First-principles data

TaCrN [P31m, #157], (101̄0) facet, 4.4 Å film by PBEsol → work function 3.89 eV